Calculated properties

Calculations on the (Sb_Ge + V_Ge) complex in diamond-cubic Ge (Fd-3m) (q=-1, S=1, approx. C3v, expt. lattice) with r2SCAN on HSE06 geometries (remark: the ground state is unsure; probably depends on the cell's size) yield a net unpaired spin on all germanium atoms combined of 2.00 electrons and a net unpaired spin on all antimony atoms combined of 0.00 electrons.

With r2SCAN on HSE06 geometries, we obtain for a Ta_Si center in zinc-blende SiGe (F-43m) (an ordered alloy, charge 0, spin 1/2, about D2d symmetry) a net unpaired spin on all germanium atoms combined of 0.11 electrons, a net unpaired spin on all silicon atoms combined of 0.13 electrons and a net unpaired spin on all tantalum atoms combined of 0.76 electrons.